First-principles data

crystal; case; theory; remark; result
initially clean Mo(110) surface with Br at a coverage of 4.8 × 10¹⁴ cm⁻²; recoil ejection of MoBr from the surface, kick along the outward normal to the group MoBr as a whole with ligands that it shared with its neighbours, which has 10 Mo-Mo and 2 Br-Mo bonds to the surface and whose Mo lies 2.13 Å below the highest atom, 0.84 nm² cell at 0 K, one trajectory after a recoil of 9.63 eV; r2SCAN molecular dynamics; -; "ΔE_pot at 171.67 fs 7.60 eV; ΔE_pot at 231.67 fs 8.20 eV; ΔE_pot at 327.67 fs 8.13 eV"
Ga on As's site near the interface of HfO2 on GaAs(110); 7.3 Å into the GaAs from interface 1, the upper (110) face of GaAs against HfO2, at a site bonded to 4 Ga; HSE06; one site in one model; "net spin magnetic moment in charge state +1 1 μB; nearest-neighbour distance of the Ga atom (Ga–Ga), q = +1 2.402 angstrom; q_IAO(Ga), charge state +1 -0.07 e; largest atomic Hirshfeld spin population, on Ga, charge state +1 0.24 μB"
hydroxylated wurtzite ZnO(0001) (5.6 bridging OH/nm²); "surface Zn atom (bonded to 4 O; 1.2 Å below the adsorbate-free surface's top heavy atom; one of 2 alike) beside the adsorbed product of the step O-H* + O-InMe2* → (O)2InMe* + CH4 (earlier: InMe3 binds at O-H and loses Me as CH4), coverage 0.92 per nm²"; PBEsol ΔSCF on r2SCAN+rVV10 geometries; "its lab check passed, but had no case like this; the slab has an unscreened polarization field; the slab's own field lowers the top's lines by roughly 0.2 eV against the substrate's; its calibration, in a metal, may not carry over; the product may have lower forms"; BE(Zn 2p3/2) relative to E_vac of the surface prior to adsorption (single-line experimental calibration) 1024.46 eV
a-InGaO (In:Ga = 3:1); "In atom (bonded to 6 O; 2.59 Å from the defect) at interstitial H (charge -1; as a hydroxyl; nearest metals In at 2.6 Å, In at 2.6 Å, In at 3.0 Å, In at 3.0 Å and Ga at 3.2 Å)"; HSE06 on r2SCAN geometries; "such values missed their lab check, which had only other elements; a learned potential made the glass; it may ionize in a larger cell; metals trap two of the electrons, and in HSE06 such forms are almost never as stable as charge +1; includes a lasting rearrangement of the glass"; ¹¹⁵In quadrupolar coupling constant C_Q 197 MHz
the reaction Pt(CH3)2(CO)2(g) + HCHO(g) → Pt(s) + 3 CO(g) + 2 CH4(g); -; RPBE//rev-vdW-DF2; this method missed its lab check, putting depositions too far uphill; "ΔEel for the reaction -0.35 eV; thermodynamic driving force as ΔG of reaction at 200 °C, each gas at 1 bar -2.26 eV; thermodynamic driving force as ΔG of reaction at 300 °C, each gas at 1 bar -2.63 eV; thermodynamic driving force as ΔG of reaction at 400 °C, each gas at 1 bar -2.99 eV"
the gas-phase ion-pair formation e⁻ + Co(CO)2(NO)(thf) → Co(CO)2(NO)⁻ + THF⁺ + e⁻; thf: tetrahydrofuran; B2GP-PLYP-D3(BJ)//ωB97X-D3(BJ); not checked against measurements; minimum energy thermochemically required for the reaction at 0 K 8.48 eV
B diffusion along the coincidence interface of Ru(0001) with Si-terminated 3C-SiC(111); matched at 4:3 surface cells, rotated by 30°, SiC strained by 1.4% and 1.4%; RPBE; "the same calculation in r2SCAN missed its lab check; an idealized interface"; "diffusion activation energy along [2-1-10], including any defect formation 1.98 eV; diffusion activation energy along [01-10], including any defect formation 1.98 eV; activation energy difference relative to bulk diffusion, along the easiest direction 0.32 eV; lowest grain-boundary diffusion activation energy relative to bulk, including the segregation energy -0.98 eV"
antipolar orthorhombic (Pbca) ZrO2 with uncompensated vacancies on 1.56% of the O sites; clamped to the polar phase's (001) plane at +2% biaxial strain, in its own lowest orientation, Zr32O63 cell; LDA; not checked against measurements; "shortest lattice parameter of the pseudocubic cell 4.898 angstrom; intermediate-length cell edge in the pseudocubic setting 5.117 angstrom; longest pseudocubic axis 5.317 angstrom"